Calculated properties

Crystal	Theory	Remark	Result
gas-phase proton-transfer reaction Ta(CH3)3(OH)Cl + H2O → Ta(CH3)3(OH)2 + HCl	PBE0-D3(BJ)//ωB97X-D3(BJ)	the same calculation in ωB97M-V missed its lab check on activation energies	activation enthalpy at 298 K (from separated reactants, singlet path) 26.8 kJ/mol
gas-phase proton-transfer reaction WH(CH3)5 + H2 → WH2(CH3)4 + CH4	PBE0-D3(BJ)//ωB97X-D3(BJ)	the same calculation in ωB97M-V missed its lab check on activation energies	activation enthalpy at 298 K (from separated reactants, singlet path) 21.6 kJ/mol
gas-phase oxidative addition IrCp + CH3OH → IrH(CH3O)Cp	CCSD(T)//ωB97X-D3(BJ)	the same calculation in ωB97M-V missed its lab check on activation energies; strong spin-orbit coupling is left out; its basis overbinds saddles with such heavy atoms, so the barrier is probably too low	activation enthalpy at 298 K (from separated reactants, singlet path) -88.9 kJ/mol
abstraction reaction WOF4 + SiH3 → WOF3 + SiH3F in the gas phase	CCSD(T)//ωB97X-D3(BJ)	the same calculation in ωB97M-V missed its lab check on activation energies; a lower saddle may exist; strong spin-orbit coupling is left out; its basis overbinds saddles with such heavy atoms, so the barrier is probably too low	activation enthalpy at 298 K (from separated reactants, doublet path) 24.6 kJ/mol